Simulation summary

[DFT-PBEsol] Cu2Sb-type MnAlGe (P4/nmm): crystal density = 5.95 g/cc, energy above the convex hull of competing phases = 21 meV/atom, density of states at the Fermi level = 0.60 per eV per atom [experimental value: density = 5.65 g/cm³ (tetragonal)]
[r2SCAN+rVV10] NiBBi (P-1): crystal density = 9.40 g/cc, energy above the convex hull of competing phases = 76 meV/atom, crystal binding energy relative to isolated atoms = 4.68 eV atom⁻¹, density of states at the Fermi level = 0.37 per eV per atom
[r2SCAN+rVV10] YReNSeF2 (P-1): crystal density = 7.68 g/cc, energy above the convex hull of competing phases = 100 meV/atom, crystal binding energy relative to isolated atoms = 5.91 eV atom⁻¹
[r2SCAN+rVV10] Li₃Nd₃Sb₄ (R3m), spin-restricted: crystal density = 5.66 g/cc, density of states at the Fermi level = 0.043 per eV per atom
[DFT-r2SCAN] Li₆Ir₂O₇ (C2/m): crystal density = 5.50 g/cc, crystal binding energy relative to isolated atoms = 4.48 eV atom⁻¹
[DFT-r2SCAN] Ba₃Sc₂N₄ (Pnna): crystal density = 5.02 g/cc, crystal binding energy relative to isolated atoms = 4.90 eV atom⁻¹
[DFT-r2SCAN] Ba₂Y₂S₅ (C2/m): crystal density = 3.77 g/cc, crystal binding energy relative to isolated atoms = 5.40 eV atom⁻¹
[r2SCAN+rVV10] GeSb₂O₇ (C222₁): crystal density = 6.60 g/cc, crystal binding energy relative to isolated atoms = 4.55 eV atom⁻¹
[r2SCAN+rVV10] Sc₂SbTe₃ (P2₁/m): crystal density = 5.46 g/cc, energy above the convex hull of competing phases = 20 meV/atom, crystal binding energy relative to isolated atoms = 4.30 eV atom⁻¹, density of states at the Fermi level = 0.16 per eV per atom
[DFT-r2SCAN] Ti4Mo13Re3S32 (R3m): crystal density = 5.30 g/cc, energy above the convex hull of competing phases = 103 meV/atom, crystal binding energy relative to isolated atoms = 4.97 eV atom⁻¹
[DFT-r2SCAN] FeSe (P4/nmm): crystal density = 5.02 g/cc, energy above the convex hull of competing phases = -25 meV/atom, crystal binding energy relative to isolated atoms = 4.01 eV atom⁻¹ [experimental value: density = 6.7 g/cm³ (300 K), cohesive energy = 707 kJ/mol, or 3.66 eV per atom (heats of formation)]
[r2SCAN+U] NiGeWO₆ (P3c1): crystal density = 6.68 g/cc, energy above the convex hull of competing phases = 232 meV/atom
[DFT-r2SCAN] ThFe10Ge2 (Immm): crystal density = 8.73 g/cc, energy above the convex hull of competing phases = 73 meV/atom, crystal binding energy relative to isolated atoms = 4.75 eV atom⁻¹, density of states at the Fermi level = 0.60 per eV per atom
[r2SCAN+rVV10] IrAsO5 (C2/m): crystal density = 6.28 g/cc, energy above the convex hull of competing phases = 176 meV/atom, crystal binding energy relative to isolated atoms = 4.44 eV atom⁻¹, density of states at the Fermi level = 0.17 per eV per atom
[DFT-r2SCAN] ZnScN (P4/nmm): crystal density = 5.53 g/cc, energy above the convex hull of competing phases = 139 meV/atom, crystal binding energy relative to isolated atoms = 4.74 eV atom⁻¹, density of states at the Fermi level = 0.23 per eV per atom
[DFT-r2SCAN] Cu3InO3 (P63/mmc): crystal density = 5.59 g/cc, energy above the convex hull of competing phases = 195 meV/atom, crystal binding energy relative to isolated atoms = 4.03 eV atom⁻¹
[DFT-PBEsol] SrC2 (P2): crystal density = 3.72 g/cc, energy above the convex hull of competing phases = 126 meV/atom [experimental value: SrC2 (tetragonal, I4/mmm): density = 3.2 g/cm³]
[DFT-r2SCAN] Pd₃Ge (Cmcm): crystal density = 10.15 g/cc, crystal binding energy relative to isolated atoms = 4.44 eV atom⁻¹, density of states at the Fermi level = 0.291 per eV per atom
[DFT-r2SCAN] Ti5Co2ZnC5 (P4/mmm): crystal density = 5.78 g/cc, crystal binding energy relative to isolated atoms = 6.27 eV atom⁻¹, density of states at the Fermi level = 0.332 per eV per atom
[r2SCAN+rVV10] CaZrN₂ (R-3m): crystal density = 5.02 g/cc, crystal binding energy relative to isolated atoms = 6.28 eV atom⁻¹
[DFT-r2SCAN] ScAlTiO₅ (P2₁/c): crystal density = 3.68 g/cc, energy above the convex hull of competing phases = 27 meV/atom, crystal binding energy relative to isolated atoms = 6.78 eV atom⁻¹
[DFT-r2SCAN] Lu₂Zn₂O₅ (P6₃/mmc): crystal density = 7.69 g/cc, energy above the convex hull of competing phases = 166 meV/atom, crystal binding energy relative to isolated atoms = 5.57 eV atom⁻¹
[DFT-r2SCAN] BaSr₂Mn₄Hg₂As₄ (Cmmm): crystal density = 6.42 g/cc, crystal binding energy relative to isolated atoms = 3.21 eV atom⁻¹, density of states at the Fermi level = 0.26 per eV per atom
[DFT-r2SCAN] La₂Be₂GeAs (P6₃mc): crystal density = 5.98 g/cc, energy above the convex hull of competing phases = 118 meV/atom, crystal binding energy relative to isolated atoms = 4.55 eV atom⁻¹, density of states at the Fermi level = 0.43 per eV per atom